Computed values

| Compound | Space group | Theory | min. optical phonon freq. at Γ (imag. as negative) [cm⁻¹] |
|---|---|---|---|
| TiMo$_{6}$ | #12 | PET-OMat-S (machine-learned potential) | 114.8 |